Computed values

According to PBEsol, B atoms randomly occupying interstitial sites in W [Im-3m] (6.0 per 100 lattice sites) has a d$_{min}$(B–B) of 3.09 Å, a smallest separation between any boron atom and its nearest tungsten neighbour of 1.98 Å and a d$_{min}$(W–W) of 2.51 Å.

At the PBEsol ΔSCF on r²SCAN+rVV10 geometries level, a C atom (bonded to 2 H, C and Si) of intact adsorbed (3-aminopropyl)triethoxysilane on hydroxylated monoclinic HfO$_2$ (-111) facet with 2.3 terminal OH and 2.3 μ-OH groups per nm² (coverage 0.76 per nm²) (remark: its lab check passed, but had no case like this; partly dissociated, with a bond stretched by over 18%; a bond of the surface opens) shows a C 1s binding energy (referenced to the vacuum level of the adsorbate-free surface, calibrated to one measured line) of 288.79 eV.

At the ωB97X-D3(BJ) level, gaseous SiF(NH2)2⁺ (singlet, cation of: diamidofluorosilicon) shows a zero-point energy of 1.556 eV, a lowest harmonic frequency of 258 1/cm and a highest normal-mode frequency (harmonic) of 3665 1/cm.

According to r²SCAN on r²SCAN+rVV10 geometries, intact adsorbed SiH3(NiPr2) on pristine p(2×2)-reconstructed Si(100) with buckled dimers (coverage 0.85 per nm²) (remark: at best metastable, as a reacted form is lower) has a vacuum-level shift upon adsorption (vs. the adsorbate-free surface) of -1.10 eV.

According to HSE06 on r²SCAN+rVV10 geometries, HfO$_2$, polar orthorhombic Pca21 structure, O sublattice 1.56% vacant with no charge compensation (stress-free, Hf32O63 cell, lowest unconstrained path found for polarization reversal in 32 formula units) (remark: not checked against measurements; a path that begins at a vacancy wasn't tried) has a ferroelectric switching barrier of 70.7 meV per formula unit.

According to r2SCAN, N in an interstitial position next to P substituting for Si ($\mathrm{N_{i}}$–$\mathrm{P_{Si}}$) in 4H-SiC (4H polytype, charge 0, on the Si site with 4 C at 1.89 to 1.90 Å) (remark: such values missed their lab check) has an initial-state Si 2p core-level binding energy shift relative to the pristine crystal, averaged over 2 atoms at 3.1 Å from the defect center (higher value of 2 inequivalent site types at that distance) of 0.26 eV, an initial-state Si 2p core-level binding-energy shift relative to the perfect crystal, averaged over 2 atoms 3.2 Å from the defect center of -0.14 eV, an initial-state C 1s core-level binding-energy shift relative to the perfect crystal, averaged over 2 atoms 3.2 Å from the defect center of -0.24 eV, a defect-induced change in the 2p binding energy of one silicon atom 3.5 Å from the center of the defect (initial-state model, relative to the perfect crystal) of 0.05 eV, a defect-induced change in the 2p binding energy of one silicon atom 3.6 Å from the center of the defect (initial-state model, relative to the perfect crystal) of 0.12 eV and an initial-state C 1s core-level binding-energy shift relative to the perfect crystal, averaged over 2 atoms 4.5 Å from the defect center of -0.32 eV.

According to PBEsol ΔSCF on r²SCAN+rVV10 geometries, a Ti atom (bonded to 4 N) of gaseous tetrakis(diethylamido)titanium (Ti(NEt2)4) (isolated molecule) (remark: its calibration, in a metal, may not carry over; less sure for a transition metal in a compound) has a binding energy E$_b$ of the titanium 2p3/2 level with respect to the vacuum level on a scale anchored to one measured peak of 460.13 eV.

According to HSE06 ΔSCF on r²SCAN geometries, an O atom (of a hydroxyl; neighbours Zn at 2.08 Å (which has 4 O), In at 2.24 Å (6 O), In at 2.24 Å (5 O); H at 0.971 Å; 0.97 Å from the defect) at interstitial H (charge -1; as a hydroxyl; nearest metals Zn at 2.4 Å, Zn at 2.4 Å, In at 2.6 Å, In at 2.7 Å and In at 2.9 Å) in amorphous In-Ga-Zn oxide (In:Ga:Zn = 3:1:2) (remark: a learned potential made the glass; the structure isn't a minimum in HSE06; it may ionize in a larger cell; metals trap two of the electrons, and in HSE06 such forms are almost never as stable as charge +1; includes a lasting rearrangement of the glass; without the cell's charged background, about 0.2 eV higher per unit of positive charge) has a ΔE$_B$(O 1s) with respect to the pristine-film O average of 1.42 eV.

At the HSE06 level, Ni substituting for Ga ($\mathrm{Ni_{Ga}}$) in wurtzite GaN (charge 0, spin 3/2, about C3v symmetry, nucleus: Ni with 4 N at 1.94 to 1.95 Å, part of the defect and with the most spin) (remark: not checked against measurements) shows an eQV_zz/h for ⁶¹Ni of -0.54 MHz.

According to B3LYP-D4/C-PCM, the fourth transition state in the aqueous cleavage of the Si-N bond of Si(NH2)2F-NHSiH3 (a cluster model of silicon nitride) by H3PO4 (6 further explicit waters, etchant at 1 mol/L, associative path; at this point: H transfer) has a d(Si–N) for the bond to the leaving group of 1.853 Å and an imaginary frequency (absolute value) of 827 1/cm.

At the rev-vdW-DF2 level, a bilayer of α-In2Se3-type Ga2S3 (fourfold side down) in AbBcA AbBcA stacking (sites lettered from the bottom, anions in capitals) (remark: not checked against measurements; sensitive to the choice of valence shells) shows an energy relative to AbBcA BcCaB stacking of 71.68 meV per unit cell and an interlayer distance between facing atomic planes of 3.747 Å.

At the r²SCAN+rVV10 level, adsorption system of NO on hydroxylated ZrO$_2$(-111) (monoclinic phase), 4.5 bridging OH nm^-2 (coverage 0.75 per nm², intact) shows an adsorbate charge state from Bader charge analysis (net charge, electron gain negative) of -0.05 e, an adsorption-induced vacuum level shift of -0.07 eV and an absolute net spin population of the adsorbate from Hirshfeld analysis of 0.94 μB.

At the r2SCAN level, B substituting for Si at the (211) twin boundary in C11b WSi2 (substituting for Si 1.2 Å from the boundary plane, one solute atom per 0.85 nm²) (remark: not checked against measurements) shows an E$_{seg}$ relative to a substitutional site in bulk WSi$_2$ (negative if bound) of -0.43 eV.

According to ωB97M-V//ωB97X-D3(BJ), gaseous 4-NCC6H4NH2 (name: 4-aminobenzonitrile) has a C 2p weight in the hole orbital created by vertical ionization of 63 %, a N 2p weight in the hole orbital created by vertical ionization of 35 % and a r$_{rms}$ (ionized orbital, vertical ionization) of 2.4 Å.

According to LAK ΔSCF on r²SCAN geometries, a Zn atom (neighbours O at 1.87, 1.95, 2.02 and 2.13 Å; nearest metal Ga at 2.71 Å) in amorphous InGaZnO4 (cooled at 3 K/ps) (defect-free, quenched sample 2) (remark: not checked against measurements; a learned potential made the glass) has a ΔE$_B$(Zn 2p) with respect to the pristine-film Zn average of 0.39 eV.

At the B2GP-PLYP-D3(BJ)//ωB97X-D3(BJ) level, the gas-phase dissociative electron attachment e⁻ + PtCl(CO) → PtCl⁻ + CO (remark: not checked against measurements) shows a minimum energy thermochemically required for the reaction at 0 K of 0.40 eV.